First-principles data

Formula; Space group; Case; Functional; Remark; Result
Co(CO)4 on Si-terminated CoSi2(111) with 5.4 Co atoms per nm² preadsorbed; -; 1.12 nm² cell; r²SCAN+rVV10//rev-vdW-DF2; "the same calculation in rev-vdW-DF2 missed its lab check on clean surfaces; may include the slab's own magnetism; an adsorbed state may be short-lived; it may split as it lands"; "E_ad (negative = bound) -3.31 eV; adsorption energy difference from the bare surface (positive if weaker) -1.23 eV"
β-gallium oxide; C2/m; (Ga(i) + In(Ga)) complex, charge +3, on the Ga site with 4 O at 1.84 to 1.87 Å and the Ga site with 6 O at 1.94 to 2.07 Å; DFT (r2SCAN); -; q_Bader(O) averaged over 2 atoms 4.9 Å from the defect center -1.29 e
single-layer SnS-type SnGeTe2 with upper Ge/Te and lower Sn/Te atoms; -; in a form that is relaxed from a start with the two planes slid opposite ways, and the metals close together between the chalcogens, on the polar form's lattice; DFT (r2SCAN); not checked against measurements; E − E_polar -13.68 meV per 4-atom cell
diamond-cubic germanium; Fd-3m; (F(i) + V(Ge)) complex, at the measured lattice, charge -1, C1 but nearly Cs symmetry; hybrid DFT (HSE06); "the ground state's spin is unsure; another spin is lower in r2SCAN"; F-Ge bond distance at the defect in the 64-site cell with one k-point 1.793 Å
the reaction cyclo[C(O)CH2CH2CHCHCH2CH2CH]* → cyclo[C(O)CH2CH2CCHCH2CH2CH]* + H* on Pt(111); -; -; r²SCAN+rVV10//rev-vdW-DF2; the same calculation in rev-vdW-DF2 missed its lab check; reaction barrier measured from the adsorbed reactant 0.61 eV
β-Si3N4(0001) slab capped with 6.0 NH2/nm² and 6.0 NH/nm²; -; etch step (*N)2(*NH)Si(CH3) + HF(g) + H2O(g) → (*N)2SiF(CH3)···*NH2 + H2O(g) (HF adding across the Si-N back bond (to *NH), with H2O as the proton's relay), 1.50 nm² cell; r²SCAN+rVV10; -; "ΔE_ZPE of the transition state vs. separated reactants 0.22 eV; zero-point correction ΔE_ZPE to the energy of reaction from isolated reactants to isolated products 0.16 eV"
SiF4/monoclinic HfO2(001) adsorption system, bare surface; -; coverage 0.95 per nm², intact; rev-vdW-DF2//r²SCAN+rVV10; "not checked against measurements; the surface is metastable, as it has a lower form; at best metastable, as a reacted form is lower in r2SCAN+rVV10; a bond of the surface opens"; energy of adsorption, negative when adsorption is favorable -2.02 eV
diffusion of Co along the Cu(111)–TaN(0001) coincidence boundary, with N-terminated WC-type TaN; -; matched at 4:3 surface cells, rotated by 30°, TaN strained by -0.6% and -0.6%; DFT (PBEsol); "the same calculation in r2SCAN missed its lab check; an idealized interface"; "migration energy of the Co–vacancy pair on Cu sites along [-101] 1.06 eV; migration energy of the Co–vacancy pair on Cu sites along [1-21] 1.06 eV"
Si0.5Ge0.5(100), with OH on each dimer's Si and H on its Ge, on alternate sides of the row; -; etch step (*GeH)(*Si)2Si(OH) + H2O(g) + H2O(g) → (*GeH)(*Si)Si(OH)2 + *SiH + H2O(g) (H2O breaking the Si-Si back bond, with a second H2O as the proton's relay), at the Si that starts bonded to O at 1.66, Si at 2.35, Si at 2.36 and Ge at 2.47 Å, whose 2.36 Å bond breaks, 1.22 nm² cell; HSE06-D3(BJ)//r²SCAN+rVV10; "r2SCAN+rVV10 missed its lab check on barriers; one random arrangement of the alloy"; "activation energy from the adsorbed state 1.89 eV; transition-state energy relative to the separated reactants 0.64 eV; backward barrier from the surface-bound products 1.69 eV"
ruthenium; P63/mmc; periodically ordered alloy containing 1 Ge_Ru per 16 Ru lattice sites, neutral Ru15Ge cell of symmetry P-6m2, in tension along [0001], other stresses relaxed; RPBE; "not checked against measurements; earlier instabilities weren't tested; the pure host has one before its peak"; "theoretical tensile strength, taken at the first true-stress peak 29.6 GPa; critical engineering strain ε_c at peak tensile stress 11.4 %; change in ideal tensile strength relative to the pure host -25.7 %"
α-cristobalite SiO2(101), 4.9 Si-H nm⁻²; -; "O atom (in HO2; bonded to H and O; donating an H bond to O) of reacted O3 (split into OH (with H from the slab, on Si) and HO2 (with H from the slab, on Si)), coverage 0.61 per nm²"; r²SCAN on r²SCAN+rVV10 geometries; other products may be lower; initial-state Bader charge of O (no core hole) -0.74 e
amorphous Ni50Zr50 with one added Pt atom; -; relaxed from the largest voids, mean over sites; PBEsol on r²SCAN geometries; "the same calculation in r2SCAN missed its lab check; a learned potential made the glass; single hops understate the barrier to diffusion"; single-hop diffusion barrier, easiest hop 1.14 eV